DFT results

Q: What does r2SCAN give for hexagonal Ag2Al (P-62m) (remark: metallic, and in good metals electrons carry most of the heat)?
A: The electronic thermal conductivity from the Wiedemann–Franz law at 300 K is 100 W/mK, the Pugh's ratio B/G is 2.70, the speed of longitudinal sound waves is 4.46 km s⁻¹, the shear wave velocity is 2.22 km s⁻¹, the v_m is 2.49 km s⁻¹, the T_D is 291 K and the theoretical minimum κ_L is 0.77 W/mK.

Task: estimate the r2SCAN result for orthorhombic TaNbW2B4 (Pmm2).
Answer: bare intraband plasma frequency ħω_p 6.17 eV, lowest bare plasma energy over all polarisations 5.38 eV, −ε′/ε″ (633 nm) 0.13, solar absorptivity of the opaque material 39 %, daylight transmission at 10 nm thickness 26 % and hyperbolic spectral bandwidth Δ(ħω) 0.00 eV

Q: What does r2SCAN give for pentlandite-type Co9Se8?
A: The rigidity modulus is 47.2 GPa, the modulus of elasticity is 109 GPa, the transverse contraction ratio is 0.15, the ρ is 6.82 g/cm^3, the incompressibility K is 52.0 GPa and the A_U is 0.01.

Q: What does r2SCAN+rVV10 shifted to the HSE06 gap give for triclinic C17H16N2S3 (P-1)?
A: The refractive index n at 42° from [100] (λ = 589 nm) is 1.82, the principal refractive index at 589 nm (32° from b) is 1.95 and the 589 nm refractive index for polarization 38° off the c-axis is 2.02.

Task: estimate the r2SCAN result for monoclinic Sr2PdZrO6 (P2_1/c).
Answer: volume per atom 12.9 Å³ per atom

Q: What does r2SCAN+U give for trigonal Mn11Ta4O21 (P-3c1)?
A: The net spin moment is 0.00 Bohr magnetons per atom.

Q: What does r2SCAN+U+rVV10 give for tetragonal HgCoBr4 (P-42c)?
A: The average Hg Bader charge is 0.70 e, the average Co Bader charge is 1.09 e and the average Br Bader charge is -0.45 e.

Task: estimate the r2SCAN result for orthorhombic Sc4P3S (Cmmm).
Answer: L* (CIELAB colour) 66, CIELAB a* (+ red, − green) -2, b* value -3 and C* 4

Q: What does r2SCAN give for monoclinic VMoAu (C2/m)?
A: The DOS at the Fermi level (SOC included) is 0.54 per eV per atom.

Q: What does r2SCAN+rVV10 give for monoclinic Ba2ZrTe4 (P2_1/m)?
A: The mean energy of the filled tellurium 5p states measured from the valence band edge is -1.60 eV.

Task: estimate the r2SCAN result for tetragonal La2AgGa7 (P4mm).
Answer: Ag-site V_zz -1.24 ×10²¹ V/m² and η_Q(Ag) 0.00

Q: What does r2SCAN give for monoclinic Y3Pt2Ge4 (C2/m)?
A: The DOS at the Fermi level (SOC included) is 0.38 per eV per atom.

Task: estimate the r2SCAN result for tetragonal MnRu5Al4 (P4/mmm).
Answer: net spin moment 0.00 Bohr magnetons per atom

Q: What does r2SCAN give for rhombohedral ZrNi4Ga2Al (R-3m)?
A: The number of 4d electrons per zirconium atom in filled states is 3.1, the mean energy of the filled zirconium 4d states measured from the Fermi level is -2.39 eV, the number of 3d electrons per nickel atom in filled states is 8.9, the mean energy of the filled nickel 3d states measured from the Fermi level is -2.22 eV, the number of 4s electrons per gallium atom in filled states is 1.2 and the mean energy of the filled gallium 4s states measured from the Fermi level is -7.50 eV.

Q: What does r2SCAN give for matlockite-type strontium chloride fluoride (P4/nmm)?
A: The E(VB) − E(VB−1) is 0.00 eV.

Q: What does r2SCAN give for monoclinic Y4Ru2In5 (P2/m)?
A: The bulk modulus B_0 is 62 GPa.